C1 Ge2 Pb1 Si2 (space group P3m1, trigonal) was studied in PET-MAD-S 1.6 (machine-learned potential), where its elastic constant C44 equals 39.03 GPa.

C1 Ge2 O2 (space group I-4m2, tetragonal) (-0.8% biaxial strain in the (001) plane) was studied in PBE+D3(BJ), where its energy relative to the unstrained cell equals 1.379 meV/atom and its mean in-plane stress, positive in tension equals -2.227 GPa.